DFT results

Formula; Theory; Remark; Result
Al0.5Hf0.5O1.07N0.46/GaN gate stack; r²SCAN with hybrid band edges; "a learned potential made the glass; this method failed a lab check: barrier for electrons"; ΔEc (barrier for electrons) 1.47 eV
Nb3RhSe8 in bilayer form; r²SCAN+rVV10; -; "normal stiffness 62.4 GPa/nm; interlayer sliding stiffness 22.5 GPa/nm; van der Waals gap (nucleus to nucleus) 2.72 Å"
tetragonal Ba2Nb5O9 (001) on tetragonal K2MgH4 (001), lattice match 2; r²SCAN+rVV10; this method failed a lab check: work of separation; work of separation 0.528 J/m2
cubic CuBr (110) on top of orthorhombic Sr3Sn2O7 (100), lattice match 2; r²SCAN+rVV10 with HSE06 band edges; -; "valence-band offset (film minus the substrate) 1.59 eV; conduction-band offset (film minus the substrate) -0.356 eV"
monoclinic Zn2V2O7 (110) on rhombohedral MoS2 (0001); r²SCAN+rVV10; -; "work of separation 0.272 J/m2; minimum atom–atom distance between film and substrate 2.91 Å; interfacial dipole 0.0777 eV"
P63/mmc MoSe2(0001) on P-3m1 BaMg2Bi2(0001); r²SCAN+rVV10 with HSE06 band edges; -; "valence-band offset (film minus the substrate) -1.49 eV; conduction-band offset (film minus the substrate) -0.655 eV"
fcc Cu (111) on hexagonal LaSeF (0001); r²SCAN+rVV10; this method failed a lab check: work of separation; work of separation 1.05 J/m2
orthorhombic CsO (011) on top of orthorhombic AlInN2 (100) [wurtzite (11-20)]; r²SCAN+rVV10 with HSE06 band edges; -; "valence-band offset (film minus the substrate) 1.13 eV; conduction-band offset (film minus the substrate) 1.84 eV"